Simulation summary

amorphous In$_{2}$O$_{3}$, In atom (bonded to 5 O at 2.08 to 2.29 Å), defect-free, quenched sample 1
functional: LAK on r2SCAN geometries
remark: such values missed their lab check, which had only other elements; a learned potential made the glass; the sign means little, as η is near 1
nuclear quadrupole interaction constant C_Q(¹¹⁵In): -109 MHz

free-standing (001) slab of polar orthorhombic (Pca21) HfO$_{2}$ with 4 cation layers, polar axis c, with 2 H2O taken up on each face and 1 × (H⁺ taken off on the positive face and H⁺ added on the negative face) per 26 Å² cell
functional: one-shot HSE06 on r2SCAN+rVV10 orbitals and geometries
remark: this method missed its lab check; sensitive to the arrangement of H; the k-mesh can miss a band edge
IE from the bulk valence band edge (P⁺ face): 6.85 eV
ionization energy (IE) from the bulk VBM at the face with negative polarization charge: 6.28 eV

organosilicate glass (SiCOH) with CH2 as a quarter of its bridges (modelled as Si32C16O48H32), reaction Si-O + HF → Si-F + H-O of one molecule with one Si-O bond, at one 1.63 Å bond picked as typical, with the attacked Si bonded to 4 O, and the leaving O to 2 Si at an angle of 144° to the bond
functional: PBE0-D3(BJ) on r2SCAN+rVV10 geometries
remark: the glass is a bond-switching model; the highest of 2 saddles
computed band gap E$_{g}$ at Γ for the transition structure: 6.94 eV

bare Ru(0001), reaction [C2H2N3]H* + Hf(NMe2)4 → [C2H2N3]Hf(NMe2)3* + HNMe2 (Hf(NMe2)4 = tetrakis(dimethylamido)hafnium) at a full inhibitor layer of 1,2,4-triazole (bound by triazole → C2H3N3*; 3.8 per nm²), 1.57 nm² cell
functional: r2SCAN+rVV10
atoms-in-molecules (AIM) charge of the reacting H atom at the transition state: 0.48 e
atoms-in-molecules (AIM) charge of the reacting Hf atom at the transition state: 2.48 e

gas-phase reaction Fe(CO)4(CNMe) → Fe(CO)3(CNMe) + CO, CNMe: methyl isocyanide
functional: a collision-limit estimate on PBE0-D3(BJ)
remark: not checked against measurements; a ground state's spin is unsure
maximum possible log10 k∞ at 200 °C, k∞ in s⁻¹: 2.8
maximum possible log10 k∞ at 300 °C, k∞ in s⁻¹: 5.9
maximum possible log10 k∞ at 400 °C, k∞ in s⁻¹: 8.0

regular Hf-O bonding site near the all-amorphous interface of HfO$_{2}$ on SiO$_{2}$, 2.1 Å into the amorphous HfO2 from interface 1, total charge 0, reaction: among the atoms of Hf-O + NH3, a step that breaks Hf-O, Hf-O, Hf-O, Hf-O, Hf-O, Hf-O, Hf-O and N-H and forms Hf-O, Hf-N, Hf-O and O-H
functional: r2SCAN+rVV10
remark: one path at one site in one model; a more direct path may be much lower; an end point may not be fully relaxed; more than one step, with one saddle converged; not checked against measurements
E$_{a}$ (forward): 2.58 eV
reverse barrier: 0.06 eV

the aqueous reaction HF + Si(SiH3)(OSiH3)3 → SiF(OSiH3)3 + SiH4, undissociated molecules at 1 mol/L in pure water, no explicit solvent
functional: DLPNO-CCSD(T)/CBS//B3LYP-D4 plus ωB97M-V/SMD solvation
remark: checked against only a few measurements; the continuum hydrates HF too weakly
ΔG of reaction (25 °C): -154.7 kJ mol⁻¹

one Sn atom in Pd(111) (substitutional site, top surface layer)
functional: rev-vdW-DF2
Sn height above the topmost atoms of the clean surface: 0.07 Å
off-centre displacement of the tin atom: 0.07 Å
shortest Sn–Pd distance: 2.77 Å
QTAIM charge of Sn: 0.76 e
maximal displacement magnitude among host atoms: 0.04 Å